DFT results

OH-terminated amorphous SiO2 (4.1 OH nm⁻²), reaction [C2H3O2]* + Mo(NMe2)4 → NMe2* + [C2H3O2]Mo(NMe2)3 (Mo(NMe2)4 = tetrakis(dimethylamido)molybdenum) at a full inhibitor layer of acetic acid (bound by AcOH + OH* → C2H3O2* + H2O; 3.4 per nm²), lateral cell area 1.45 nm², under 10 Pa of gas / transition-state theory on optB88-vdW//r2SCAN+rVV10 (remark: not checked against measurements; an unconfirmed saddle; one patch of a glass that a learned potential made; the slab has a lower form; with estimated vibrations) / Arrhenius activation energy for reaction from the adsorbed state (250 °C): 0.64 eV / log10 of the forward rate constant from the adsorbed state (s⁻¹) at 250 °C: 6.9 / log10(k_rev/s⁻¹) at 250 °C: 4.8 / lg of the reactive collision probability at the surface at 250 °C: -6.3
an O vacancy near the interface of SiO2 on Si(001) (model 2), 2.5 Å into the amorphous SiO2 from interface 1, at a site bonded to 2 Si / r²SCAN (remark: one site in one model; shallow levels aren't counted) / Fermi-level-independent charge state within the band gap of Si: 0.00 e
the aqueous cleavage of the Si-Si bond of SiF-Si across the dimer of a nine-atom cage cut from Si(100) and capped with H (a cluster model of silicon) by F⁻, 3 further explicit waters, etchant at 1 mol/L, associative path / ωB97M-V/SMD//B3LYP-D4 (remark: this method missed its lab check) / ΔG‡ component at 25 °C from the electronic energy in vacuum: -126.8 kJ/mol / continuum solvation contribution to ΔG‡ at 25 °C: 104.4 kJ/mol / zero-point vibrational energy (ZPVE) contribution to the Gibbs energy of activation at 25 °C: -0.7 kJ/mol / thermal correction to ΔH‡ at 25 °C (ZPE not included): -4.3 kJ/mol / −TΔS‡ at 25 °C: 67.6 kJ/mol
wurtzite GaN (space group P63mc), O on N's site next to a vacancy of Ga, charge -2 / r²SCAN (remark: such values missed their lab check, which had only other elements) / initial-state chemical shift of the Ga 2p binding energy with respect to the defect-free host, averaged over 3 atoms located 2.4 Å from the center of the defect: -0.46 eV / initial-state chemical shift of the Ga 2p binding energy with respect to the defect-free host, averaged over 3 atoms located 3.3 Å from the center of the defect: -1.10 eV / initial-state chemical shift of the Ga 2p binding energy with respect to the defect-free host, averaged over 2 atoms located 3.8 Å from the center of the defect: -1.10 eV / initial-state chemical shift of the Ga 2p binding energy with respect to the defect-free host, averaged over 2 atoms located 4.1 Å from the center of the defect: -1.12 eV
transfer of CH3CH(CH2)CH3 from adsorbed Al(CH3CH(CH2)CH3)(Me-amd) onto the Al/Ir-terminated IrAl(110) surface to leave adsorbed Al(Me-amd), Me-amd: N,N'-dimethylacetamidinate / harmonic transition-state theory on RPBE//rev-vdW-DF2 / log₁₀ of the forward rate constant kf (s⁻¹) at 200 °C: 5.7 / log₁₀ of the forward rate constant kf (s⁻¹) at 300 °C: 7.2 / log₁₀ of the forward rate constant kf (s⁻¹) at 400 °C: 8.2 / log10(k_rev/s⁻¹) at 300 °C, per site at unit coverages: 0.2
gas-phase dissociative electron attachment e⁻ + SiMe2(NMe2)2 → SiMe2(NMe2) + NMe2⁻ / PBE0-D3(BJ)//ωB97X-D3(BJ) (remark: not checked against measurements) / thermochemical threshold at 0 K: 3.48 eV
diffusion of subsurface O toward the Pd(111) surface, 1.7 O/nm², subsurface (≤ 2.15 Å deep) → surface, most stable site of each / RPBE + harmonic transition-state theory on rescaled rev-vdW-DF2 geometries and vibrations / decimal logarithm of the rate constant k in reciprocal seconds at 200 °C: 10.1 / decimal logarithm of the rate constant k in reciprocal seconds at 300 °C: 10.6 / decimal logarithm of the rate constant k in reciprocal seconds at 400 °C: 11.0
dissociative (e,2e) ionization of gas-phase AlH(SH) to SH⁺ and neutral AlH / PBE0-D3(BJ)//ωB97X-D3(BJ) (remark: not checked against measurements) / thermochemical threshold at 0 K: 13.13 eV